At the PBEsol on rescaled r2SCAN geometries level, an additional Cl atom in a-Ta₅₀Si₂₀N₃₀ (in one cell, at the highest saddle of the easiest endless path, with nearby atoms Ta 2.24, Si 2.40, Ta 2.41, N 2.51, Ta 2.54 Å away, without zero-point energy) (remark: not checked against measurements; for H in metallic glasses such barriers are mostly above the measured ones; a learned potential made the glass) shows a per-atom activation energy of the permeation coefficient with Cl₂ gas as the reference state of 3.83 eV.
At the r²SCAN level, an additional C atom in a-W₄N (averaged over structural models, ZPE neglected) (remark: not checked against measurements; a cell of the glass isn't fully settled; the settled glass's own saddles weren't calculated, which makes the barrier unsure; for H in metallic glasses such barriers are mostly above the measured ones; a learned potential made the glass) shows an activation energy for carbon permeation per atom, relative to diamond of 1.57 eV.
According to r²SCAN, an extra H atom in amorphous Ta4N (in one cell, at the highest saddle of the easiest endless path, with nearby atoms Ta 1.89, Ta 1.90, Ta 1.92 Å away, without zero-point energy) (remark: not checked against measurements; for H in metallic glasses such barriers are mostly above the measured ones; a learned potential made the glass) has a per-atom activation energy of the permeation coefficient with H₂ gas as the reference state of 0.12 eV and an activation energy of the diffusion coefficient of 0.60 eV.
At the r²SCAN level, an additional B atom in a-Ti₃₅Si₂₂N₄₃ (averaged over structural models, ZPE neglected) (remark: not checked against measurements; an unconverged hop may be higher; for H in metallic glasses such barriers are mostly above the measured ones; a learned potential made the glass) shows an activation energy for B permeation per atom, with respect to α-rhombohedral B of 2.05 eV.
At the RPBE on rescaled r2SCAN geometries level, an additional C atom in a-Al₆₀Ti₄₀ (averaged over structural models, ZPE neglected) (remark: not checked against measurements; for H in metallic glasses such barriers are mostly above the measured ones; a learned potential made the glass) shows an activation energy for carbon permeation per atom, relative to diamond of 0.82 eV and an activation energy of the diffusion coefficient of 1.86 eV.
According to r²SCAN, an additional N atom in a-Ta₇₅Si₂₅ (in one cell, highest saddle point of the easiest endless diffusion path, with Ta neighbours at 1.93, 1.95, 2.03 and 2.38 Å, ZPE neglected) (remark: not checked against measurements; for H in metallic glasses such barriers are mostly above the measured ones; a learned potential made the glass) has a per-atom activation energy of the permeation coefficient with N₂ gas as the reference state of -0.20 eV and an activation energy of the diffusion coefficient of 2.66 eV.
At the PBEsol on rescaled r2SCAN geometries level, an additional Cl atom in a-W₃₆Si₁₄N₅₀ (averaged over structural models, ZPE neglected) (remark: not checked against measurements; a cell of the glass isn't fully settled; the settled glass's own saddles weren't calculated, which makes the barrier unsure; leaves out a cell with no converged saddle; for H in metallic glasses such barriers are mostly above the measured ones; a learned potential made the glass) shows a per-atom activation energy of the permeation coefficient with Cl₂ gas as the reference state of 3.03 eV and an activation energy of the diffusion coefficient of 4.19 eV.
At the RPBE on rescaled r2SCAN geometries level, an additional B atom in a-Ta₄N₅ (averaged over structural models, ZPE neglected) (remark: not checked against measurements; the chain of hops may not join up in DFT; for H in metallic glasses such barriers are mostly above the measured ones; a learned potential made the glass) shows an activation energy for B permeation per atom, with respect to α-rhombohedral B of 2.34 eV.
According to PBEsol on rescaled r2SCAN geometries, an extra S atom in amorphous Ti35Si22N43 (in one cell, at the highest saddle of the easiest endless path, with nearby atoms Ti 2.29, Ti 2.30, Si 2.39, Ti 2.46, Si 2.59 Å away, without zero-point energy) (remark: not checked against measurements; for H in metallic glasses such barriers are mostly above the measured ones; a learned potential made the glass) has an activation energy for permeation per atom relative to triplet S₂ gas of 0.51 eV.
According to r²SCAN, an additional O atom in a-ZrB₂ (one cell, highest-energy saddle of the lowest-barrier percolating path, nearby atoms: B 1.42 Å, Zr 2.08 Å, Zr 2.09 Å, Zr 2.65 Å, ZPE omitted) (remark: not checked against measurements; a cell of the glass isn't fully settled; the settled glass's own saddles weren't calculated, which makes the barrier unsure; for H in metallic glasses such barriers are mostly above the measured ones; a learned potential made the glass) has an activation energy for permeation per atom relative to triplet O₂ gas of -1.01 eV and an activation energy of the diffusion coefficient of 3.02 eV.
At the r²SCAN level, an additional B atom in a-Ti₄₂Si₈N₅₀ (in one cell, at the highest saddle of the easiest endless path, with nearby atoms N 1.50, N 1.52, Ti 2.13, Ti 2.13, Ti 2.27, Ti 2.34, Ti 2.47, Ti 2.65 Å away, without zero-point energy) (remark: not checked against measurements; for H in metallic glasses such barriers are mostly above the measured ones; a learned potential made the glass) shows an activation energy for B permeation per atom, with respect to α-rhombohedral B of 2.52 eV.
At the r²SCAN level, an additional O atom in a-Zr₄₁Si₁₁N₄₈ (averaged over structural models, ZPE neglected) (remark: not checked against measurements; leaves out a cell with no converged saddle; for H in metallic glasses such barriers are mostly above the measured ones; a learned potential made the glass) shows an activation energy for permeation per atom relative to triplet O₂ gas of -2.51 eV.
According to r²SCAN, an additional F atom in a-Ru₃₇Ta₃₇N₂₆ (in one cell, at the highest saddle of the easiest endless path, with nearby atoms Ta 2.07, Ta 2.13, Ru 2.14, Ru 2.24 Å away, without zero-point energy) (remark: not checked against measurements; for H in metallic glasses such barriers are mostly above the measured ones; a learned potential made the glass) has a per-atom activation energy of the permeation coefficient with F₂ gas as the reference state of 0.26 eV and an activation energy of the diffusion coefficient of 2.99 eV.
At the RPBE on rescaled r2SCAN geometries level, an extra F atom in amorphous Ta50N32O18 (mean over cells, without zero-point energy) (remark: not checked against measurements; a cell of the glass isn't fully settled; the settled glass's own saddles weren't calculated, which makes the barrier unsure; for H in metallic glasses such barriers are mostly above the measured ones; a learned potential made the glass) shows a per-atom activation energy of the permeation coefficient with F₂ gas as the reference state of -0.85 eV.
At the r²SCAN level, an extra B atom in amorphous Ru50Ta50 (in one cell, at the highest saddle of the easiest endless path, with nearby atoms Ru 2.05, Ru 2.07, Ta 2.21, Ta 2.22, Ru 2.50, Ta 2.51, Ta 2.70 Å away, without zero-point energy) (remark: not checked against measurements; one hop may have a higher saddle; an unconverged hop may be higher; a learned potential made the glass) shows an activation energy for B permeation per atom, with respect to α-rhombohedral B of 0.75 eV and an activation energy of the diffusion coefficient of 1.96 eV.
According to PBEsol on rescaled r2SCAN geometries, an extra Ar atom in amorphous Ti35Si22N43 (in one cell, at the highest saddle of the easiest endless path, with nearby atoms Ti 2.49, N 2.51, Ti 2.52, N 2.56, Si 2.56, Si 2.63, N 2.68, N 2.68, N 2.78, Ti 3.00 Å away, without zero-point energy) (remark: not checked against measurements; for H in metallic glasses such barriers are mostly above the measured ones; a learned potential made the glass) has a Q_perm per atom, from Ar gas of 6.87 eV.